Calculated properties

With r2SCAN+rVV10, we obtain for the reaction GeH4(g) + H* → GeH3* + H2(g) (exchange with a surface group; the molecule's Ge atom gives one of its own H atoms to the leaving group, and takes the surface's) at a surface Si atom on H-covered Si(001)-2×1, with one P atom just under the site (2.36 nm² cell) (remark: not checked against measurements; other bonds change too; the product isn't quite the equation's) a ΔE_rxn from the separated reactants to the separated products of 1.03 eV, an energy of the adsorbed products relative to the separated reactants, before desorption of 1.01 eV and a desorption energy of the gaseous product of 0.02 eV.
With HSE06 on r2SCAN geometries, we obtain for an O atom (bonded to 2 In and 1 Ga at 1.87 to 2.22 Å) in a-InGaZnO₄ (defect-free, quenched sample 8) (remark: such values missed their lab check; a learned potential made the glass) an electric quadrupole coupling constant C_Q of the O-17 nucleus of 5.14 MHz.
Calculations on N₂H₄ on F/Ir(111) at an F precoverage of 13.6 atoms/nm² (1.03 nm² cell) with rev-vdW-DF2 yield a Bader charge on the adsorbate (net) of 0.62 e, an adsorption-induced work function change of -1.24 eV and a highest unscaled harmonic adsorbate frequency ω_max of 3283 cm-1.
With LAK, we obtain for Al at Hf's lattice site in an m-HfO₂(010) stack between Mo(110) electrodes (10.4 Å from the electrode's outer plane at interface 1, in the monoclinic HfO2, at a site bonded to 7 O, 9.4×10¹³ per cm²) (remark: one site in one model; not checked against measurements) an E_form at the electrode's EF, chemical potentials from fcc Al and hcp Hf of 2.26 eV.
Calculations on Gd,Nb-codoped polar orthorhombic ZrO₂ (Pca2₁) with 3.12% Gd and 3.12% Nb on the cation sites (stress-free, one quasi-random Zr30GdNbO64 cell, single domain, axis 1 the long one and 3 along the polarization as counted from fluorite) with DFT (PBEsol) (remark: not checked against measurements) yield an elastic constant C11 of 353 GPa, an elastic constant C22 of 369 GPa, an elastic constant C33 of 355 GPa, an elastic constant C23 of 124 GPa, an elastic constant C13 of 109 GPa and an elastic constant C12 of 141 GPa.
Calculations on Cr at the Ba position in rhombohedral BaTiO₃ with DFT (r2SCAN) yield a net atomic charge of Cr from Bader analysis, defect charge state +4 of 2.22 e, a net atomic charge of Cr from Bader analysis, defect charge state +3 of 2.09 e, a net atomic charge of Cr from Bader analysis, defect charge state +1 of 1.81 e and a net atomic charge of Cr from Bader analysis, defect charge state 0 of 1.42 e.
Calculations on loss of one Cl atom from adsorbed SiBrCl₃ to the surface, forming SiBrCl₂* and Cl*, on Si-terminated TaSi₂(10-12) with rev-vdW-DF2 (remark: not checked against measurements) yield a reaction energy relative to isolated adsorbed species, without coadsorbate interactions of -1.18 eV.
Calculations on RhH(PF₃)₄(ads) → RhH(PF₃)₃(ads) + PF₃(ads) on mixed-terminated (Al/Rh) RhAl(110) with optB88-vdW//rev-vdW-DF2 (remark: the same calculation in rev-vdW-DF2 missed its lab check) yield a barrier height from the adsorbed reactant to the transition state of 0.60 eV and an apparent activation energy relative to the gas-phase reactant of -0.18 eV.
With PBE0-D3(BJ)/SMD//B3LYP-D4 with 12 explicit outer waters, we obtain for the substitution of N₂H₄ for H₂O in aqueous [Cu(H₂O)₆]²⁺ to form [Cu(N₂H₄)(H₂O)₅]²⁺ (ligand, in any protonation state: hydrazine) (remark: the same calculation in ωB97M-V/SMD missed its lab check; the method's mean absolute error on like measurements is 2.2 log units) a log10 K_assoc at T = 25 °C of 5.8.
With DFT (r2SCAN), we obtain for the hcp Ru(0001) / C49 ZrSi2(001) junction (listed from the bottom up, matched at 17:4 surface cells, strained by up to 1.9%, each crystal's close-packed rows turned from the last one's by 11°) (remark: an idealized interface) an interlayer distance, lower Ru to upper ZrSi₂ of 2.06 Å, a shortest cross-interface Ru-Si distance, bottom Ru to top ZrSi₂ of 2.30 Å and a shortest cross-interface Ru-Zr distance, bottom Ru to top ZrSi₂ of 2.50 Å.
With scalar-relativistic Hartree-Fock, we obtain for a neutral Ge atom interacting with a neutral As atom in vacuum (lowest electronic state found, relative to the separate atoms) (remark: not checked against measurements) a two-body interaction energy at 0.25 Å separation of 10711.1 eV, a two-body interaction energy at 0.3 Å separation of 7019.1 eV, a two-body interaction energy at 0.35 Å separation of 4635.4 eV, a two-body interaction energy at 0.4 Å separation of 3204.6 eV, a two-body interaction energy at 0.45 Å separation of 2309.6 eV and a two-body interaction energy at 0.5 Å separation of 1682.1 eV.
With r2SCAN+rVV10, we obtain for the reaction B-C + HF → B-F + H-C of one molecule with one B-C bond in a-SiBCN containing 8 at.% H (Si₂₈B₂₄N₅₄C₈H₁₀ cell) (at one 1.57 Å bond picked as typical, with the attacked B bonded to 2 N and 1 C, and the leaving C to 2 B and 2 Si at angles of 108°, 113° and 114° to the bond, before the molecule comes) (remark: the glass is a bond-switching model) a QTAIM charge of the attacked B center of 2.14 e and a q_Bader(leaving C) of -2.72 e.
With CCSD(T)//ωB97X-D3(BJ), we obtain for Mo(O)H⁻ formation by electron attachment to gas-phase MoO₂H with loss of a neutral oxygen atom (remark: not checked against measurements; some of this molecule's thresholds have a large triples correction; a ground state's spin is unsure) a thermochemical threshold at 0 K of 5.38 eV.
Calculations on a surface O atom (bonded to H and Si, and to Hf of the adsorbate; level with the adsorbate-free surface's top heavy atom) beside the adsorbed product of the step O-HfCl3* + HCOOH → O-HfCl2(O2CH)* + HCl (earlier: HfCl4 binds at O-H and loses Cl as HCl) on low-cristobalite SiO₂ (101) facet terminated by single silanols at 4.9/nm² (coverage 0.61 per nm²) with r2SCAN+rVV10 (remark: the product may have lower forms) yield an oxygen–hydrogen bond length of 0.97 Å, an oxygen–silicon bond length of 1.68 Å and an O–Hf bond length to the adsorbate of 2.36 Å.
Calculations on a Zn atom (bonded to 5 O; 2.74 Å from the defect) at interstitial H (charge -1; as a hydroxyl; nearest metals In at 2.5 Å, Zn at 2.7 Å, In at 2.8 Å, In at 2.8 Å and In at 3.1 Å) in In-Ga-Zn oxide (amorphous, 2:1:3 metal atomic ratio) with DFT (r2SCAN) (remark: such values missed their lab check; a learned potential made the glass; it may ionize in a larger cell; metals trap two of the electrons, and in HSE06 such forms are almost never as stable as charge +1; includes a lasting rearrangement of the glass) yield a ⁶⁷Zn quadrupolar coupling constant C_Q of 14.8 MHz and an asymmetry ηQ of the quadrupole coupling tensor of 0.35.
Calculations on SiH2(NMe2)2 adsorbed on bare monoclinic HfO2(-111) (coverage 0.76 per nm², intact) with rev-vdW-DF2//r2SCAN+rVV10 (remark: not checked against measurements) yield an E_ads (negative for stable adsorption) of -1.90 eV.